When a neutral missing Co atom in SmCoSb2 (space group #129) (32-atom cell) is calculated with GGA-PBEsol, the density of states within about 0.4 eV of the Fermi level is 2.376 states/eV per atom, the spin polarisation near the Fermi level is 74.06 %, the net spin moment of the cell is 49.3 μB and the largest spin moment on one atom is 5.559 μB.

When Sc replacing W in WTi2O6 (space group #21) (1 in 4) is calculated with r²SCAN, the density of states within about 0.4 eV of the Fermi level is 0.182 states/eV per atom, the spin polarisation near the Fermi level is 47.48 %, the net spin moment of the cell is 4.999 μB and the largest spin moment on one atom is 0.540 μB.